Simulation summary

According to r2SCAN+D3(BJ), a neutral Bi monovacancy (VBi) (site 1 of 2) in Bi2SbSe3 [P-3m1, trigonal] (vs. pure elements, 36 atoms/cell) has a formation enthalpy of 2.59 eV.

According to MACE-MPA-0 (machine-learned potential), a neutral Ba vacancy in Ba2AuInO4 [P4/mmm] (32-atom cell, from the pure elements) has a formation enthalpy of 5.69 eV.

At the r2SCAN+D3(BJ) level, a neutral Ca vacancy in CaCu4Si3 [P4/mmm] (32-atom cell, from the pure elements) shows a formation enthalpy of 4.16 eV.

According to SevenNet-l3i5 (machine-learned potential), a neutral Ba vacancy in Ba3Bi4O12 [Im-3] (38-atom cell, from the pure elements) has a formation enthalpy of 8.03 eV.

According to HSE06, a neutral O monovacancy (VO) (site 2 of 4) in ordered Mg0.125Zn0.875O [C2/m, monoclinic] (vs. pure elements, 48 atoms/cell) has a formation enthalpy of 4.71 eV.

At the LDA level, neutral Sn on the Se site (SnSe) (7-fold site) in Sn2SrCs2Se4 [C2/m, monoclinic] (vs. pure elements, 27 atoms/cell) (remark: doubtful: it includes the strain energy of another functional's geometry) shows a formation enthalpy of 3.27 eV.

According to PET-OMat-S (machine-learned potential), neutral Hf on the Ni site (HfNi) (3-fold site) in Ni2Ti2HfSi3 [Pm, monoclinic] (vs. pure elements, 32 atoms/cell) has a formation enthalpy of 1.50 eV.

According to PBEsol, a neutral Cr monovacancy (VCr) in AgCrY2C [P4/mmm, tetragonal] (vs. pure elements, 30 atoms/cell) has a formation enthalpy of 2.06 eV.

At the HSE06 level, neutral Cd on the Hg site (CdHg) in HgCd2Mg3Te6 [P3m1, trigonal] (vs. pure elements, 48 atoms/cell) (remark: doubtful: it includes the strain energy of another functional's geometry) shows a formation enthalpy of -0.62 eV.

At the SCAN+rVV10 level, a neutral In monovacancy (VIn) (site 2 of 2) in GaInBAs3 [P1, triclinic] (vs. pure elements, 24 atoms/cell) (remark: doubtful: it includes the strain energy of another functional's geometry) shows a formation enthalpy of 1.97 eV.

According to optB88-vdW, a neutral Zn vacancy in ZnP2O4H4 [Pmma] (44-atom cell, from the pure elements) (remark: doubtful: it includes the strain energy of another functional's geometry) has a formation enthalpy of 6.78 eV.

According to BEEF-vdW, neutral Nb on the Pd site (NbPd) (site 5 of 5) in AgPd14Nb [P4/mmm, tetragonal] (vs. pure elements, 32 atoms/cell) (remark: doubtful: it includes the strain energy of another functional's geometry) has a formation enthalpy of -1.26 eV.

According to HSE06, a neutral O monovacancy (VO) (next to 1 Bi and 1 Ta) in BiTa3K4O12 [Im-3m, cubic] (vs. pure elements, 40 atoms/cell) (remark: doubtful: it includes the strain energy of another functional's geometry) has a formation enthalpy of 1.53 eV.

At the r2SCAN level, a neutral Te monovacancy (VTe) (next to 3 Zr) in ordered Hf0.8Zr0.2S1.6Te0.4 [P3m1, trigonal] (vs. pure elements, 45 atoms/cell) (remark: doubtful: it includes the strain energy of another functional's geometry) shows a formation enthalpy of 2.17 eV.

According to r2SCAN+SOC, a neutral Ge vacancy (5-fold site) in La2Pd4Ge3Si [P-4m2] (30-atom cell, from the pure elements) (remark: doubtful: it includes the strain energy of another functional's geometry) has a formation enthalpy of 2.44 eV.

At the r2SCAN+rVV10 level, a neutral Pt monovacancy (VPt) (next to 4 S and 2 Se) in ordered PtSSe0.5Te0.5 [P2/m, monoclinic] (vs. pure elements, 24 atoms/cell) shows a formation enthalpy of 3.12 eV.

At the r2SCAN level, a neutral Al monovacancy (VAl) in Al3PdCo2Zr3 [P31m, trigonal] (vs. pure elements, 27 atoms/cell) shows a formation enthalpy of 2.52 eV.

According to SevenNet-0 (machine-learned potential), neutral interstitial Cd (Cd(i)) in Sr2PbO4-type cadmium orthostannate (vs. pure elements, 28 atoms/cell) has a formation enthalpy of 2.90 eV.

According to PBEsol, a neutral W monovacancy (VW) in WTa2ZrC4 [I-4m2, tetragonal] (vs. pure elements, 32 atoms/cell) has a formation enthalpy of 3.09 eV.

At the PET-OMat-S+D3(BJ) (machine-learned potential) level, neutral I on the Te site (ITe) in K2TeBr4I2 [C2/m, monoclinic] (vs. pure elements, 36 atoms/cell) shows a formation enthalpy of 2.09 eV.

According to r2SCAN, neutral Al on the In site (AlIn) (site 3 of 5) in ordered In0.625Al0.375As0.5Sb0.5 [R3m, rhombohedral] (vs. pure elements, 64 atoms/cell) has a formation enthalpy of -0.16 eV.

At the N12 level, a neutral Ca monovacancy (VCa) in ZnRhCa [C2/m, monoclinic] (vs. pure elements, 36 atoms/cell) (remark: doubtful: it includes the strain energy of another functional's geometry) shows a formation enthalpy of 1.93 eV.

According to r2SCAN, a neutral Ca monovacancy (VCa) in Pt3CaP [Pm, monoclinic] (vs. pure elements, 30 atoms/cell) has a formation enthalpy of 3.62 eV.

At the r2SCAN level, a neutral Ge monovacancy (VGe) in Li2ZnGeO4 (lithium zinc orthogermanate) [Pmn2_1, orthorhombic] (vs. pure elements, 32 atoms/cell) shows a formation enthalpy of 11.38 eV.